{"formula": "tricarbonyl(1,3-cyclohexadiene)ruthenium adsorbed on Mo(110), with half a layer of O in threefold hollows (2×1)", "case": "coverage 0.89 per nm², intact", "xc": "vdW-DF2", "remark": "at best metastable, as a reacted form is lower in r2SCAN+rVV10", "shortest bond length between an C atom of the adsorbate and an Mo atom of the surface [Å]": 2.25}